formula  space group  system  method  remark  lowest principal value of the elastic dipole tensor for q = -2, EF = E_VBM (positive = expansive) [eV]  intermediate principal value of the elastic dipole tensor (positive = expansive) for charge state -2, Fermi level at the VBM [eV]  P_max(q = -2, EF = E_VBM), largest eigenvalue of the elastic dipole tensor (positive = expansion) [eV]
beta-Ga2O3  C2/m  Ca on Ga's site next to Mg on Ga's site, in its lowest form at each charge  HSE06  the pair may not be bound; not checked against measurements  16.4  18.3  21.8